First-principles data

r2SCAN on r2SCAN+rVV10 geometries run on Y_Zr–V_O pair at the 180° (100) DW in polar o-phase ZrO2 (Pca2_1), tetragonal mode preserved across the wall, polar layers in registry, q = +1, defect pair at (0, 0, 0) and (0.25, -0.25, 0.25) in the nonpolar parent cell, 3-fold coordinated O site, one pair per 51 Å² of wall (remark: not checked against measurements; the defect changes its form as the wall passes; uncorrected for its images' field, which can attract the wall) finished: size of its energy difference between the two domains = 0.069 eV
LDA on r2SCAN+rVV10 geometries run on Y on the Hf sublattice at the 180° domain boundary on (010) in polar orthorhombic HfO2 (Pca2_1, No. 29), with the tetragonal pattern kept and the polar layers in register, at -1% biaxial strain across the polar axis, charge -1, defect at (0, 0, 0) of the non-polar parent's cell, one defect per 53 Å² of wall (remark: not checked against measurements; uncorrected for its images' field, which can attract the wall) finished: size of its energy difference between the two domains = 0.001 eV
HSE06 on r2SCAN+rVV10 geometries run on Si on the Hf sublattice at the 180° domain boundary on (110) in polar orthorhombic HfO2 (Pca2_1, No. 29), with the tetragonal pattern reversed and the polar layers in register, charge 0, defect at (0, 0, 0) of the non-polar parent's cell, one defect per 73 Å² of wall (remark: not checked against measurements) finished: size of its energy difference between the two domains = 0.002 eV
PBEsol on r2SCAN+rVV10 geometries run on nitrogen on the oxygen sublattice at the 90-degree head-to-tail (011) domain wall in Pca21-phase HfO2, a twin that exchanges b and c, by the operation (a,c,b), charge -1, defect at (0.25, 0.75, 0.75) of the non-polar parent's cell, 3-fold O site, one defect per 74 Å² of wall (remark: not checked against measurements; the periodic cell distorts the wall's potential step; uncorrected for its images' field, which can attract the wall) finished: size of its energy difference between the two domains = 0.001 eV